First-principles data

| formula | case | method | remark | result |
|---|---|---|---|---|
| abstraction reaction Si2H6 + Br → SiH3SiH2 + HBr in the gas phase | - | ωB97X-D3(BJ) | - | Si–H interatomic distance for the bond that reacts in the first reactant 1.49 Å; Mayer bond order of the first reactant's reacting silicon–hydrogen bond 0.95; Hirshfeld partial charge on Si at the reaction center of the first reactant 0.20 e |
| aqueous Si(OH)-H on an edge of a ten-atom cage cut from silicon and capped with H, as on a (100) face | reactant, before attack at the bond written as a dash | B3LYP-D4/C-PCM | - | silicon–hydrogen separation along the bond to the leaving group 1.492 Å |
| gaseous SiH2(iPr)⁻ | singlet, anion of: dihydrido(isopropyl)silicon | ωB97X-D3(BJ) | - | distance from central Si to ligand H 1.544 Å; distance from central Si to ligand C 1.963 Å; narrowest C–Si–H angle 96 degrees; largest carbon–silicon–hydrogen bond angle 97 degrees; θ_H-Si-H 95 degrees |
| intermediate in the aqueous oxidation of the Si-H bond of SiH(SiH3)2-H (a cluster model of silicon) by H2O2 with NH3 | 3 further explicit waters, etchant at 1 mol/L, its parts already together, multistep oxidation; at this point: adduct | B3LYP-D4/C-PCM | - | silicon–hydrogen separation along the bond to the leaving group 1.494 Å; Si-O bond length (entering group) 1.975 Å; angle between the newly bound group and the leaving group at the reaction center 88 degrees |
| gaseous SiH2F⁻ | singlet, anion of: fluorosilyl radical | ωB97X-D3(BJ) | - | distance from central Si to ligand H 1.551 Å; r(Si-F) 1.704 Å; F–Si–H interatomic angle 98 degrees; θ_H-Si-H 93 degrees |
| the first intermediate in the aqueous oxidation of the Si-H bond of Si(SiH3)(NH2)(OH)-H (a cluster model of silicon with nitrogen) by H2O2 | 3 further explicit waters, etchant at 1 mol/L, multistep oxidation; at this point: adduct | B3LYP-D4/C-PCM | - | silicon–hydrogen separation along the bond to the leaving group 1.484 Å |
| the gas-phase oxidative addition Ru(CO)4 + SiH2Cl2 → RuH(SiHCl2)(CO)4 | - | ωB97X-D3(BJ) | - | internuclear distance R(Si-H) of the ruptured bond in the reaction product 2.73 Å; Mayer bond order of the broken Si-H bond in the product 0.03; new Ru–Si bond length in the product 2.40 Å; Mayer bond order between the newly bonded Ru and Si atoms in the product 0.81; new Ru–H bond length in the product 1.63 Å; Mayer bond order between the newly bonded Ru and H atoms in the product 0.83 |
| gas-phase reaction SiH2Cl2 + HN(CH3)2 → SiHCl2N(CH3)2 + H2 | - | ωB97X-D3(BJ) | - | Si–H interatomic distance for the bond that reacts in the first reactant 1.47 Å; Mayer bond order of the first reactant's reacting silicon–hydrogen bond 0.94; Hirshfeld atomic charge on silicon in reactant 1 0.35 e; d(H–N) of the reacting bond in the second reactant 1.01 Å; MBO(H–N) for the reacting bond in the second reactant 0.98 |
| the transition state of the gas-phase silylation SiH3N(CH3)2 + Si2H6 → CH3N(CH3)SiH2SiH3 + SiH4 | singlet path | ωB97X-D3(BJ) | - | bond-breaking Si···H distance 1.65 Å; MBO of the breaking Si–H bond 0.48; breaking Si–Si bond length 2.52 Å; Mayer bond-order index for the dissociating Si-Si bond 0.57; Si–Si bond-forming distance 2.59 Å; Mayer bond index of the incipient Si–Si bond 0.45 |
| gaseous SiH3(OtBu) | - | PBE0-D3(BJ) | - | r(Si-H) between the central atom and the ligand 1.488 Å; r(Si-O) between the central atom and the ligand 1.638 Å; central Si atomic charge from intrinsic atomic orbitals 0.89 e; Q_Bader of the central Si 2.87 e |
| gaseous SiHClI2⁻ | doublet, anion of: chlorodiiodosilane | ωB97X-D3(BJ) | - | r(Si-H) 1.488 Å; r(Si-Cl) 2.113 Å; distance from central Si to ligand I 2.655 Å; Cl–Si–H interatomic angle 102 degrees; Cl–Si–I interatomic angle 101 degrees; H–Si–I interatomic angle 96 degrees |
| the second transition state in the aqueous cleavage of the Si-H bond of Si(OH)3-H by HF2⁻ | 3 further explicit waters, etchant at 1 mol/L, associative path; at this point: Si-H breaks and H transfer | B3LYP-D4/C-PCM | - | silicon–hydrogen separation along the bond to the leaving group 1.777 Å; unsigned wavenumber of the imaginary mode 592 cm-1 |
| transition state in the aqueous cleavage of the Si-H bond of Si(SiH3)3-H (a cluster model of silicon) by HF | 3 further explicit waters, etchant at 1 mol/L, direct path with no adduct; at this point: Si-F forms, Si-H breaks and 4 H transfers | B3LYP-D4/C-PCM | - | silicon–hydrogen separation along the bond to the leaving group 1.811 Å; unsigned wavenumber of the imaginary mode 539 cm-1; d(Si–F) of the forming bond 1.768 Å; forming bond–leaving group bond angle 175 degrees |
| intermediate in the aqueous cleavage of the Si-H bond of Si(OSiH3)2(SiH3)-H (a cluster model of silicon's native oxide) by HF | 3 further explicit waters, etchant at 1 mol/L, associative path; at this point: adduct | B3LYP-D4/C-PCM | - | silicon–hydrogen separation along the bond to the leaving group 1.488 Å; Si-F bond length (entering group) 1.763 Å; angle between the newly bound group and the leaving group at the reaction center 89 degrees |
| first transition state in the aqueous oxidation of the Si-H bond of Si(SiH3)(PH2)(OH)-H (a cluster model of silicon with phosphorus) by H2O2 | 3 further explicit waters, etchant at 1 mol/L, multistep oxidation; at this point: Si-O forms and H transfer | B3LYP-D4/C-PCM | - | silicon–hydrogen separation along the bond to the leaving group 1.531 Å; unsigned wavenumber of the imaginary mode 353 cm-1; d(Si–O) of the forming bond 2.009 Å; forming bond–leaving group bond angle 173 degrees |
| first transition state in the aqueous cleavage of the Si-H bond of SiH-H on an edge of a ten-atom cage cut from silicon and capped with H, as on a (100) face (a cluster model of silicon) by HF2⁻ | 3 further explicit waters, etchant at 1 mol/L, associative path; at this point: Si-F forms | B3LYP-D4/C-PCM | a structure keeps a stray imaginary mode; the vibrations don't confirm a saddle | silicon–hydrogen separation along the bond to the leaving group 1.550 Å; unsigned wavenumber of the imaginary mode 19 cm-1; d(Si–F) of the forming bond 2.025 Å; forming bond–leaving group bond angle 178 degrees |